Computed values

Formula, System, Functional, Remark, Electron affinity [eV]
Hg3AsSe4I, "nanosheet, +0.5% biaxial strain in its plane", PBEsol, doubtful, 3.91
GaSe, "nanosheet, +2% biaxial strain in its plane", LDA, -, 4.26